First-principles data

According to DFT-PBE, monoclinic hafnium zirconium silicide HfZrSi3 (Cc) (-1.2% isotropic strain within the (001) plane) has a near-Fermi-level density of states (DOS, window half-width ≈ 0.2 eV) of 0.480 states/eV per atom, a strain energy of 2.070 meV per atom and a mean in-plane stress (negative in compression) of -1.706 GPa.
At the DFT (LDA) level, rhombohedral Ru-Rh compound RuRh (R-3m) shows a near-Fermi-level density of states (DOS, window half-width ≈ 0.2 eV) of 0.960 states/eV per atom and a Fermi velocity averaged over the Fermi surface of 6.451 10⁵ m/s.
According to DFT-PBEsol, orthorhombic PbSiGe6 (Amm2) (+1.6% strain applied along the [010] axis) (remark: doubtful: the k-mesh, or the interpolation on it, may be too coarse) has a near-Fermi-level density of states (DOS, window half-width ≈ 0.2 eV) of 0.083 states/eV per atom.
At the rev-vdW-DF2 level, rhombohedral PbSi4C3Ge2 (R3m) shows a near-Fermi-level density of states (DOS, window half-width ≈ 0.2 eV) of 0.224 states/eV per atom.
At the DFT-PBEsol level, rhombohedral PbGe2Si7 (R3m) shows a near-Fermi-level density of states (DOS, window half-width ≈ 0.2 eV) of 0.113 states/eV per atom.
At the MS2 level, NiAs-type VP (P63/mmc) shows a near-Fermi-level density of states (DOS, window half-width ≈ 0.2 eV) of 0.600 states/eV per atom and a Fermi velocity averaged over the Fermi surface of 2.477 10⁵ m/s.
At the DFT-PBEsol level, orthorhombic Hf-Mn-Ga compound HfMnGa2 (Cmmm) shows a near-Fermi-level density of states (DOS, window half-width ≈ 0.2 eV) of 0.615 states/eV per atom, a near-EF spin polarization of 2.83 % and a maximum atom-resolved spin moment of 2.599 μB.
At the DFT-r2SCAN level, SiC (Fm-3m) (on the lattice of GeC) shows a near-Fermi-level density of states (DOS, window half-width ≈ 0.2 eV) of 0.284 states/eV per atom, a Fermi velocity averaged over the Fermi surface of 6.248 10⁵ m/s, a second-order elastic constant C11 of 63.69 GPa, a second-order elastic constant C12 of 82.25 GPa and a second-order elastic constant C44 of 191.6 GPa.